Calculated properties

When the (100) surface of WMo (Cmmm) (9.4 Å film) is calculated with revPBE (remark: doubtful: it includes the strain energy of another functional's geometry), the E$_{surf}$ is 3.54 J/m². We ran PBEsol on the Zn$_{\mathrm{Ga}}$ defect (site 3 of 5) in Ga$_{5}$AlN$_{6}$ (Cm) (10% Zn) (remark: doubtful) and found that its net μ$_{spin}$ per cell is 0.000 μ_B and its maximum atom-resolved spin moment is 0.000 μ_B. We ran PBEsol on the (001) face of PtBiTe (P2$_{1}$3) (6.8 Å film) and found that its ionisation energy is 4.56 eV. We ran r2SCAN on LuAgSe$_{2}$ (P2$_{1}$2$_{1}$2$_{1}$) and found that its enthalpy of formation is -1.36 eV atom⁻¹. We ran r2SCAN on Al$_{2}$NP (R3m) and found that its lattice parameter a is 3.456 Å and its c is 17.37 Å. When Ga2Al3P3As2 (Imm2) is calculated with PBE, the enthalpy of formation is -0.49 eV atom⁻¹. When the (001) face of GaAl$_{4}$ (C2/m) (18.2 Å film) is calculated with PBEsol, the average nearest-neighbour interatomic distance is 2.790 Å, the height difference between the highest and lowest nuclei in the film is 16.78 Å and the minimum atomic pair distance r$_{min}$ is 2.742 Å. We ran optB88-vdW on hafnium ditelluride (HfTe$_{2}$) (P$\bar{3}$m1) and found that its electronic DOS in a window of about ±0.2 eV centered on the Fermi energy is 0.153 states/eV per atom and its Fermi-surface average of v$_{F}$ is 3.675 10⁵ m/s. When the Fe$_{\mathrm{Ga}}$ defect (site 2 of 2) in In$_{3}$Ga$_{2}$AlN$_{6}$ (P3m1) (1 in 6) is calculated with LDA (remark: doubtful: the moment doesn't fit the electron count, so bands are partly filled on this k-mesh), the net μ$_{spin}$ per cell is 4.896 μ_B and the maximum atom-resolved spin moment is 3.651 μ_B. When the V$_{\mathrm{N}}^{0}$ defect (next to 2 Hf, 1 Nb and 3 Ti) in HfTi$_{2}$NbN$_{4}$ (P$\bar{1}$) (32-atom cell) is calculated with PBEsol (remark: doubtful: the cells may differ in a second way, such as a distortion that only some of them made, so their differences needn't come from the stated change), the electronic DOS in a window of about ±0.4 eV centered on the Fermi energy is 0.401 states/eV per atom. When the (10-11) surface of AuAg2 (P-3m1) (4.8 Å film) is calculated with PBE, the E$_{surf}$ is 0.69 J/m². We ran optB88-vdW on a nanosheet of In$_{2}$SeS (P3m1) (1 layer) (remark: doubtful) and found that its ionisation energy is 6.30 eV.